Relaxed structures from a DFT study of In on Al's site near the interface of Al2O3 on As-terminated In0.5Ga0.5As(001)

They can include metastable forms and reference structures, such as a clean host or a free molecule. Learned potentials proposed many of the starting structures, and made any amorphous part.

A periodic cell (Al115As112Ga48H8In49O162, charge -2), relaxed in HSE06:
494
Lattice="11.849 11.7451 0 -11.849 11.7451 0 -0.5169 -0.4714 31.2563" pbc="T T T"
As 4.159 4.729 0.203
As 0.913 12.454 0.242
As -3.898 13.81 0.246
As 4.153 16.466 0.224
As -3.75 7.702 0.255
As -10.914 12.478 0.251
As 7.943 13.788 0.269
As -3.743 19.454 0.313
As -1.2 4.829 0.375
H 5.259 5.763 0.393
As 0.661 6.495 0.443
As -1.206 16.586 0.442
H 5.259 17.493 0.414
As 0.663 18.244 0.54
As -8.396 9.338 0.649
As 3.454 9.343 0.641
As -2.266 9.659 0.631
As 9.587 9.671 0.674
In -6.059 8.703 1.542
In -0.055 2.76 1.561
In 5.781 8.713 1.558
Ga -9.186 11.468 1.622
Ga 2.653 11.467 1.618
In -0.049 14.489 1.568
Ga -3.323 11.73 1.743
In -6.119 14.691 1.663
In 5.747 14.667 1.665
Ga 8.508 11.744 1.757
Ga 2.614 5.729 1.878
Ga -2.846 5.916 1.857
In -0.152 8.594 1.852
Ga 2.628 17.461 1.926
Ga -2.851 17.667 1.914
In -0.16 20.354 1.908
As -7.721 13.065 3.012
As 4.121 13.061 3.009
As -4.469 4.402 3.116
As -1.767 13.124 3.111
As 10.085 13.13 3.11
As -4.476 16.141 3.131
As 4.178 7.193 3.177
As -4.608 10.163 3.202
As 7.237 10.168 3.214
As 4.193 18.939 3.192
As 1.418 4.122 3.281
As 1.383 10.116 3.294
As 1.419 15.846 3.301
As 1.396 21.875 3.314
As -1.704 7.282 3.496
As -1.707 19.035 3.542
In -6.186 11.667 4.639
In 5.655 11.671 4.641
Ga -3.157 14.564 4.596
Ga 8.693 14.572 4.588
In 5.71 5.726 4.689
Ga 2.8 8.636 4.682
In -0.258 11.611 4.661
In 11.59 11.625 4.666
Ga -8.997 14.478 4.675
Ga 2.859 14.464 4.688
In 5.725 17.463 4.693
Ga 2.806 20.381 4.691
In -0.126 5.647 4.763
Ga -3.193 8.748 4.762
Ga 8.644 8.76 4.781
In -0.121 17.383 4.776
As -7.715 10.161 6.142
As 4.128 10.16 6.137
As -10.425 13.039 6.12
As 1.427 13.024 6.122
As -4.527 13.097 6.091
As 7.32 13.102 6.084
As -1.815 4.236 6.157
As 4.175 4.215 6.162
As -4.555 7.222 6.163
As 1.451 7.177 6.171
As 7.279 7.227 6.163
As -1.802 10.182 6.201
As 10.043 10.194 6.205
As -1.817 15.977 6.161
As 4.183 15.953 6.166
As 1.454 18.92 6.178
In -0.167 2.779 7.591
Ga 2.799 5.706 7.616
Ga -3.165 5.752 7.617
In -6.124 8.704 7.636
In -0.175 8.661 7.615
In 5.72 8.713 7.639
Ga -9.085 11.593 7.633
Ga 2.77 11.587 7.642
Ga -3.166 11.656 7.617
Ga 8.673 11.662 7.619
In -6.078 14.53 7.644
In -0.159 14.52 7.586
Ga 2.803 17.444 7.617
Ga -3.171 17.505 7.607
In -0.182 20.409 7.609
In 5.773 14.519 7.652
As -4.515 4.287 9.104
As 1.409 4.263 9.065
As -1.79 7.21 9.087
As 4.144 7.193 9.068
As -10.447 10.13 9.098
As 1.415 10.121 9.106
As -4.512 10.176 9.083
As 7.33 10.183 9.089
As -7.698 13.064 9.091
As -1.764 13.085 9.067
As 4.157 13.054 9.106
As 10.071 13.088 9.07
As -4.518 16.047 9.095
As 1.413 16.002 9.068
As 4.147 18.928 9.067
As -1.804 18.965 9.082
Ga -3.123 2.816 10.542
Ga 2.786 2.811 10.537
In -0.212 5.704 10.545
Ga -3.11 14.58 10.514
Ga 2.79 14.551 10.548
In -0.219 17.457 10.524
Ga 2.773 20.371 10.538
In -0.198 -0.13 10.556
In 5.72 5.765 10.58
Ga 2.786 8.626 10.561
Ga -3.148 8.709 10.562
Ga 8.694 8.719 10.572
In -6.086 11.626 10.584
In -0.172 11.621 10.555
In 5.766 11.619 10.616
In 5.706 17.48 10.582
As 1.38 1.393 11.986
As -1.759 4.214 12.047
As 4.15 4.254 12.037
As -4.535 7.222 12.001
As 1.383 7.158 11.998
As -7.658 10.071 11.965
As 4.201 10.06 12.006
As -1.763 10.176 12.03
As 1.407 13.123 12.006
As 7.37 13.148 12.038
As -4.471 13.16 11.99
As -1.762 15.975 12.036
As 1.364 18.915 11.982
As -4.544 18.998 12.03
As 10.068 10.18 12.055
As 4.14 15.985 12.064
Ga -9.041 11.609 13.287
Ga 2.831 11.6 13.346
Ga -3.196 5.693 13.416
Ga -3.173 17.478 13.414
Ga 2.71 5.672 13.484
In -0.179 8.654 13.476
Ga -3.081 11.748 13.466
Ga 8.753 11.728 13.533
In -6.016 14.613 13.529
Ga 2.675 17.425 13.474
In -0.184 20.403 13.485
In -0.171 2.791 13.614
In -6.082 8.667 13.559
In 5.778 8.691 13.64
In -0.155 14.553 13.585
In 5.793 14.573 13.587
As -7.669 13.024 14.745
As -1.864 7.146 14.838
As 1.419 10.24 14.789
As -10.421 10.262 14.773
As 4.041 7.125 14.926
As -4.434 10.293 14.859
As 4.178 12.982 14.86
As -1.862 18.911 14.877
As 4.02 18.908 14.87
As 7.379 10.334 14.98
As 1.408 4.258 15.115
As -4.54 4.419 15.065
As -1.716 13.109 15.115
As 1.391 16.003 15.118
As -4.515 16.183 15.056
As -1.722 1.356 15.168
Ga -8.985 8.888 16.225
Ga 2.867 8.877 16.245
Ga -3.063 8.785 16.264
Ga 8.811 8.823 16.319
In -6.208 11.579 16.343
Ga -9.025 14.295 16.372
Ga 2.797 14.312 16.432
Ga -3.174 2.932 16.524
In -0.3 5.806 16.453
Ga -3.113 14.709 16.476
In -0.296 17.546 16.475
In 5.468 17.496 16.53
In 5.556 5.76 16.594
In -11.901 11.524 16.588
In -0.096 11.528 16.567
In 5.648 11.645 16.6
As -5.283 8.012 17.43
As 0.79 19.742 17.444
As 0.741 8.009 17.461
As 6.604 8.013 17.556
H -3.387 12.091 17.721
As -9.64 12.311 17.685
As 2.087 12.316 17.732
As -7.229 15.27 17.719
As 4.595 15.324 17.708
As -7.166 9.63 17.799
As -4.497 13.126 17.757
As -1.215 9.482 17.862
As 4.654 9.557 17.853
H 8.495 12.185 17.942
As -1.151 21.222 17.912
As 7.359 13.197 17.971
As -1.802 4.51 18.201
As -1.793 16.277 18.281
H 1.04 7.707 18.915
H 1.138 19.454 18.889
Al 3.055 3.93 19.405
Al 3.149 15.552 19.563
O 1.444 4.623 19.697
O -4.905 5.968 19.712
O -2.217 11.544 19.745
O 0.102 1.879 19.843
Al -0.113 3.656 19.8
Al -4.909 7.911 19.815
O 9.699 11.326 19.803
O 4.667 12.007 19.751
O 1.517 16.309 19.822
O -4.938 17.611 19.777
Al -3.142 5.81 19.868
Al -0.085 15.48 19.898
Al 6.891 7.957 19.972
Al -10.171 12.727 19.997
O 0.034 13.695 20.006
Al -3.204 17.496 19.98
O -4.888 9.677 20.133
Al 1.592 12.742 20.058
Al -4.348 13.514 20.186
O -3.056 7.58 20.317
O -7.275 12.117 20.274
Al -1.325 0.936 20.445
O 6.864 9.765 20.359
O -3.126 19.274 20.446
O -2.49 2.297 20.464
O 3.848 5.138 20.534
Al -3.496 10.711 20.495
Al -1.424 12.823 20.523
Al 7.53 13.733 20.474
O -2.688 14.115 20.538
Al -6.187 10.851 20.635
O 2.856 14.024 20.589
O -9.044 14.229 20.619
O 3.873 16.912 20.584
Al -6.334 5.826 20.735
Al 8.34 10.756 20.685
Al -7.303 13.718 20.75
O 5.869 14.484 20.709
O -5.716 14.564 20.707
Al 5.528 5.678 20.817
Al 5.368 10.79 20.759
Al 2.104 5.777 21.002
O -6.399 7.587 20.961
O -4.692 11.947 20.965
Al 4.542 13.279 20.964
Al 2.183 17.58 21.046
O 5.469 7.431 21.09
O -10.492 11.473 21.124
O 1.136 11.549 21.265
O 7.523 12.159 21.281
O 2.562 7.439 21.392
O 2.656 19.287 21.406
O -0.582 3.804 21.53
O -2.894 5.079 21.474
O 0.359 6.31 21.597
O -0.667 15.624 21.616
O -3.056 16.764 21.631
O 0.421 18.16 21.56
Al -2.082 8.267 21.665
Al -2.058 20.004 21.705
O -0.372 20.651 21.803
Al -2.391 3.396 21.863
O -0.37 8.824 21.852
O -2.733 9.916 21.876
Al 4.085 8.095 21.999
Al -7.675 8.328 21.985
O 4.486 9.763 21.992
O 9.048 9.829 22.039
O -7.082 10.056 22.016
Al -2.485 15.11 22.028
O -0.897 0.544 22.143
O 5.14 12.01 22.129
O -5.537 5.282 22.232
O 7.744 14.658 22.193
Al 0.597 10.337 22.349
O -1.339 12.503 22.302
Al 1.072 19.675 22.329
Al 0.498 22.27 22.295
Al 1.013 7.765 22.406
Al 6.037 15.245 22.394
O -5.578 16.862 22.394
O 2.034 4.739 22.477
O -7.395 14.387 22.493
Al -5.64 15.071 22.471
O 1.991 16.54 22.536
Al 0.234 4.907 22.629
O 4.323 14.447 22.6
Al 0.201 16.795 22.628
Al 2.752 3.175 22.706
O -4.023 14.308 22.659
Al -3.86 5.784 22.814
Al 2.711 15.017 22.924
Al -3.924 17.661 22.948
O -2.76 7.22 22.966
O -10.022 9.477 23.02
O 1.819 9.313 23.066
O -2.67 19.004 23.091
Al -2.127 10.879 23.216
Al -0.377 1.767 23.258
O 1.275 2.436 23.281
Al 4.601 10.928 23.436
In 7.067 12.844 23.364
Al -0.425 13.616 23.352
O 1.257 14.159 23.371
O -1.745 2.869 23.506
Al 9.619 10.507 23.545
Al -7.059 10.984 23.586
O 4.02 7.606 23.735
O -7.74 7.749 23.709
O -1.73 14.772 23.689
O -0.47 10.703 23.822
O -5.939 12.493 23.768
O -0.512 22.294 23.928
O -3.377 11.764 24.042
Al -4.36 13.237 24.028
O 1.228 19.071 24.032
O 1.177 7.181 24.102
O -8.295 12.273 24.128
O 8.752 11.856 24.162
O 5.924 15.336 24.196
O -3.449 4.804 24.291
O -0.42 5.028 24.306
O 6.986 6.986 24.311
O 3.785 12.335 24.28
O -5.707 14.9 24.322
O -0.411 16.963 24.318
O -5.735 10.005 24.387
Al -7.192 13.691 24.444
O -3.52 16.611 24.393
O -4.835 6.815 24.476
Al 2.521 8.514 24.549
Al -9.332 8.633 24.517
O -2.875 9.382 24.534
O 6.116 10.544 24.458
Al 4.733 13.902 24.474
O 3.242 3.279 24.6
Al -3.137 7.654 24.659
O 3.158 15.1 24.733
Al -1.91 4.069 24.793
Al 5.28 7.101 24.828
O 8.784 9.494 24.788
O 3.718 9.942 24.794
Al -3.222 19.506 24.753
O 0.04 1.327 24.935
Al -6.553 7.184 24.881
O -8.103 9.986 24.85
Al -1.876 16.057 24.915
Al -4.153 10.444 24.971
O -0.061 13.13 25.025
Al -5.137 4.848 25.11
Al -5.163 16.4 25.103
Al 1.543 2.365 25.163
O 5.076 5.413 25.311
Al 0.793 5.945 25.346
Al 7.702 10.919 25.327
Al 1.494 14.132 25.283
Al 0.789 17.926 25.298
Al -11.968 11.419 25.399
Al -0.135 11.44 25.394
O 5.051 17.307 25.546
Al -8.834 11.459 25.677
Al 3.062 11.473 25.69
Al 3.566 4.565 25.82
O -3.929 13.421 25.814
Al 5.301 9.888 25.946
O 1.367 10.758 25.936
Al 3.571 16.391 25.909
O 2.475 5.88 25.954
O -2.295 6.988 25.979
Al -6.546 9.877 26.006
O -10.479 10.748 25.985
O 2.395 17.632 25.972
O -2.375 18.744 26.034
O 1.006 3.688 26.191
O 5.228 8.105 26.276
O 2.17 8.419 26.295
O 7.805 12.71 26.34
O 2.448 13.042 26.325
O -9.38 13.06 26.276
O -6.894 13.731 26.272
O 4.952 13.848 26.307
O 0.89 15.371 26.314
O 2.181 20.166 26.284
O -2.078 3.228 26.355
O -6.559 8.149 26.362
O -1.525 11.77 26.495
O -1.997 15.214 26.462
O -4.762 10.293 26.609
O 10.431 11.733 26.567
Al -2.297 13.415 26.6
O 6.986 10.078 26.719
Al 9.466 13.212 26.7
O 6.955 15.748 26.654
O -5.004 15.854 26.748
Al 6.616 13.965 26.766
Al -5.273 14.096 26.754
O 0.292 6.636 26.933
O -7.455 11.122 26.9
O 4.38 11.091 26.899
O 0.249 18.472 26.893
Al -1.245 7.53 27.224
O -0.699 9.232 27.267
Al 1.139 9.562 27.334
Al -1.296 19.282 27.28
O -0.707 20.961 27.325
Al 1.131 21.28 27.352
O 3.478 3.828 27.467
Al 2.143 6.983 27.451
Al -8.343 13.76 27.54
O 3.389 15.607 27.53
Al 2.113 18.724 27.479
Al 3.49 13.796 27.56
Al 1.119 3.628 27.945
Al 5.191 7.632 28.023
Al -1.226 10.806 27.992
Al 1.115 15.4 28.026
Al -6.634 7.596 28.063
Al 10.644 10.772 28.069
Al -2.179 3.648 28.226
O 3.822 6.527 28.244
Al -5.08 4.75 28.263
Al -4.187 10.025 28.269
Al 7.652 9.994 28.345
Al -2.158 15.454 28.309
Al -5.099 16.606 28.336
O 3.811 18.283 28.267
O -2.446 1.898 28.449
O -5.259 6.505 28.358
O 6.58 6.595 28.4
O -3.54 8.459 28.416
O 0.463 11.103 28.389
O -2.467 13.673 28.371
O -4.944 13.776 28.422
O 8.41 8.468 28.517
O -11.361 11.061 28.451
O 6.908 13.915 28.508
O 1.836 2.096 28.609
O -0.52 4.096 28.563
O 1.795 8.45 28.641
O -3.375 4.874 28.705
O 1.68 5.241 28.711
O -2.805 11.103 28.72
O 9.034 11.099 28.733
Al -7.095 11.221 28.663
Al 4.747 11.223 28.65
O 1.841 13.856 28.671
O -0.505 15.827 28.74
O 1.641 17.073 28.741
O 1.803 20.189 28.652
O -1.54 6.76 28.813
O -7.12 9.143 28.819
O 4.716 9.155 28.806
O -3.4 16.649 28.787
O -7.393 13.087 28.911
O 4.461 13.087 28.901
O -1.515 18.476 28.87
Al 3.597 4.889 28.969
Al -3.449 6.818 29.039
O -5.306 11.191 29.028
O 6.538 11.226 29.04
Al 3.607 16.663 29.01
Al -3.412 18.582 29.142
O -8.844 11.034 29.23
O 2.983 11.039 29.216
Al -3.845 12.555 29.194
Al 7.97 12.574 29.175
O -6.43 15.847 29.198
O 5.384 15.879 29.181
Al -0.114 5.71 29.266
Al -10.287 12.178 29.371
Al 1.546 12.188 29.364
Al -0.104 17.456 29.393
Al -8.769 9.263 29.592
Al 3.068 9.273 29.587
Al -6.173 14.109 29.685
Al 5.628 14.147 29.715
H -2.387 9.407 30.455
H -2.374 21.146 30.498
